DFT results

At the r2SCAN level, a P_N center (site 3 of 3) in NbTi5C3N3 [P3m1] (sublattice concentration 1/12) shows a substitution energy of 3.56 eV.

According to LDA, a Ga_Cu center in Cr2CuSe4 [I4_1/amd] (sublattice concentration 1/4) (remark: doubtful: it includes the strain energy of another functional's geometry) has a substitution energy of -0.47 eV.

According to PET-MAD-S 1.6 (machine-learned potential), a P_Se center (site 2 of 2) in Pb6SSe2Te3 [P3m1] (sublattice concentration 1/8) has a substitution energy of 1.33 eV.

At the LDA level, a Ta_Cr center in L12-ordered Pt3Cr (sublattice concentration 1/8) (remark: doubtful: it includes the strain energy of another functional's geometry) shows a substitution energy of -2.23 eV.

According to HSE06, Cr substituting for Mo (site 1 of 2) in Nb4WMo3 [P4/mmm] (1 in 12) has a substitution energy of 1.58 eV.

According to SevenNet-l3i5 (machine-learned potential), Cd substituting for Tl in BaTlAs [P3m1] (1 in 9) has a substitution energy of -0.16 eV.

At the SCAN level, Sc substituting for Mo in WMoS2Te2 [P21/m] (1 in 4) (remark: doubtful: it includes the strain energy of another functional's geometry) shows a substitution energy of -1.29 eV.

According to MACE-MPA-0+D3(BJ) (machine-learned potential), a Ge_In center in InRu2Ta [P4/mmm] (sublattice concentration 1/8) has a substitution energy of -0.15 eV.

According to PBEsol, a Fe_Pt center in SnPt3Ca2 [R-3m] (sublattice concentration 1/12) has a substitution energy of 1.72 eV.

At the MACE-MPA-0 (machine-learned potential) level, a Ni_Cu center (site 2 of 3) in Cu3Pd4Mn [P4/mmm] (sublattice concentration 1/12) (remark: not the ground state) shows a substitution energy of 0.44 eV.

At the PBEsol level, a Cs_Ba center in Y2BaO4 [Fd-3m] (sublattice concentration 1/8) shows a substitution energy of 4.93 eV.

At the r2SCAN level, a Ni_Ru center in IrRuYB2 [I-4m2] (sublattice concentration 1/5) shows a substitution energy of 0.28 eV.

According to r2SCAN+D3(BJ), a Ta_V center (site 2 of 3) in V5S8 [C2/m] (sublattice concentration 1/10) (remark: doubtful: it includes the strain energy of another functional's geometry) has a substitution energy of -0.86 eV.

According to PET-OMAD-S (machine-learned potential), Hg substituting for Al (site 1 of 4) in CuAl3 [R-3m] (1 in 24) has a substitution energy of 0.57 eV.

At the PBEsol level, a Cr_Fe center in cubic perovskite FeSrO3 [Pm-3m] (sublattice concentration 1/7) (remark: doubtful) shows a substitution energy of -2.06 eV.

According to r2SCAN, a Mg_Bi center (site 1 of 2) in Bi2MnGeS6 [R3] (sublattice concentration 1/6) (remark: not the ground state; doubtful: the run may have ended in a false, metastable or unconverged electronic or spin state) has a substitution energy of -1.98 eV.